{"formula": "MgAg2GeSe4", "sg": "I-4", "xc": "HSE06", "theoretical band gap [eV]": 1.5}